Simulation summary

Calculations on the (100) surface of ZrMn2P2 (I4/mmm) (7.6 Å film) with LDA (remark: doubtful) yield a N(E) within ~0.2 eV of EF of 1.123 states/eV per atom.
Calculations on the (010) surface of Ti6O (Cmmm) (4.1 Å film) with PBEsol yield a N(E) within ~0.2 eV of EF of 1.713 states/eV per atom.
Calculations on LaY2Cu (P4/mmm) with r²SCAN yield a N(E) within ~0.2 eV of EF of 1.236 states/eV per atom and an average Fermi velocity of 3.039 10⁵ m/s.
With r²SCAN, we obtain for Zr2Ti3N5 (Immm) a N(E) within ~0.2 eV of EF of 0.421 states/eV per atom.
Calculations on the (100) surface of ScHf2Zn9 (C2/m) (4.2 Å film) with LDA yield a N(E) within ~0.2 eV of EF of 0.979 states/eV per atom.
Calculations on Pd3Ni3Ge2Si (P-62m) with r2SCAN+rVV10 yield a N(E) within ~0.2 eV of EF of 0.268 states/eV per atom.
Calculations on the (10-10) surface of NiZn2Al6 (P-62m) (6.0 Å film) with HSE06 yield a N(E) within ~0.2 eV of EF of 0.283 states/eV per atom.
Calculations on the (110) surface of USeTe (Pnma) (7.3 Å film) with LDA yield a N(E) within ~0.2 eV of EF of 3.164 states/eV per atom, a near-EF spin polarization of 99.98 % and a maximum local spin moment of 2.074 μ_B.
With HSE06, we obtain for the (110) surface of Ru2Ir3Zn (P4/mmm) (3.8 Å film) a N(E) within ~0.2 eV of EF of 1.041 states/eV per atom.
With PBEsol, we obtain for the (100) surface of Hf2RuSi2 (P4/mbm) (15.6 Å film) a N(E) within ~0.2 eV of EF of 0.530 states/eV per atom.
Calculations on the (100) surface of RuCo2Ni2 (C2/m) (7.2 Å film) with optPBE-vdW yield a N(E) within ~0.2 eV of EF of 1.664 states/eV per atom, a near-EF spin polarization of -36.18 % and a maximum local spin moment of 1.528 μ_B.
With HISS, we obtain for the (11-20) surface of Co3Ni2Ag (P-6m2) (5.1 Å film) (remark: doubtful: the cells may be in different spin or electronic states, so their differences needn't come from the stated change) a N(E) within ~0.2 eV of EF of 0.208 states/eV per atom, a near-EF spin polarization of 8.95 % and a maximum local spin moment of 2.027 μ_B.
With r²SCAN, we obtain for the (010) surface of Ca3Pt2Au (Cmmm) (14.7 Å film) a N(E) within ~0.2 eV of EF of 0.314 states/eV per atom.
With r²SCAN, we obtain for the (110) surface of ZrIrCoZn (F-43m) (6.5 Å film) a N(E) within ~0.2 eV of EF of 0.801 states/eV per atom.
With PBEsol+SOC, we obtain for ErAu4 (I4/m) a N(E) within ~0.2 eV of EF of 1.480 states/eV per atom, a maximum local spin moment of 2.434 μ_B and a maximum absolute local orbital moment of 3.279 μ_B.
With HISS, we obtain for the (101) surface of MoAl4 (I4/m) (12.4 Å film) a N(E) within ~0.2 eV of EF of 0.345 states/eV per atom.
With mTASK, we obtain for a (100) film of Y2HfGa2 (about 14 Å thick (on the ordered crystal's own axes), with Pb for the outermost Ga) a N(E) within ~0.2 eV of EF of 0.756 states/eV per atom.
With PBEsol, we obtain for the (110) surface of LuZn2 (Imma) (9.1 Å film) a N(E) within ~0.2 eV of EF of 0.661 states/eV per atom.
Calculations on the (001) surface of MgNi4As2 (P42/mnm) (3.7 Å film) with HSE06 yield a N(E) within ~0.2 eV of EF of 0.528 states/eV per atom.
Calculations on the (010) surface of Ca2Fe2Ge2N (C2/m) (9.8 Å film) with r²SCAN yield a N(E) within ~0.2 eV of EF of 0.630 states/eV per atom.
With LDA, we obtain for the (11-20) surface of HfTe (P-6m2) (5.5 Å film) a N(E) within ~0.2 eV of EF of 0.751 states/eV per atom.
With PBEsol, we obtain for the (100) surface of NiSnSb (Pmn21) (10.3 Å film) a N(E) within ~0.2 eV of EF of 0.545 states/eV per atom.
With r²SCAN, we obtain for the (11-20) surface of Ti4C2PSe (P-6m2) (8.0 Å film) a N(E) within ~0.2 eV of EF of 0.453 states/eV per atom.
Calculations on V2GaC (R3m) with PBEsol yield a N(E) within ~0.2 eV of EF of 0.521 states/eV per atom and an average Fermi velocity of 3.237 10⁵ m/s.
With LDA, we obtain for the (001) surface of TiCo (Cmcm) (4.0 Å film) a N(E) within ~0.2 eV of EF of 1.042 states/eV per atom.
With optB88-vdW, we obtain for the (10-10) surface of Ca3ZnAl3Ge2 (P-62m) (12.1 Å film) a N(E) within ~0.2 eV of EF of 0.330 states/eV per atom.
Calculations on the (001) surface of TaAl6 (I4/mmm) (14.3 Å film) with MS-B86bl yield a N(E) within ~0.2 eV of EF of 0.577 states/eV per atom.
With r²SCAN, we obtain for the (100) surface of Co5Cu2 (Immm) (3.7 Å film) a N(E) within ~0.2 eV of EF of 0.744 states/eV per atom, a near-EF spin polarization of -71.45 % and a maximum local spin moment of 2.080 μ_B.
With r²SCAN, we obtain for the (101) surface of Ta5Rh4Pt (P4/mmm) (11.2 Å film) a N(E) within ~0.2 eV of EF of 0.728 states/eV per atom.
Calculations on MgNi2P2 (I4/mmm) with LDA yield a N(E) within ~0.2 eV of EF of 0.419 states/eV per atom.
Calculations on the (10-10) surface of RhZn2Al6 (P-62m) (18.4 Å film) with PBEsol yield a N(E) within ~0.2 eV of EF of 0.381 states/eV per atom.
Calculations on the (11-20) surface of CaPtAs (P-6m2) (4.2 Å film) with HSE06 yield a N(E) within ~0.2 eV of EF of 0.364 states/eV per atom.